crystal, symmetry, case, theory, substitution energy E_sub [eV]
rhombohedral Co2AuSi4, R-3m, "silver substitutional on gold, site fraction 1/4", PET-OMAD-S (machine-learned potential), 0.62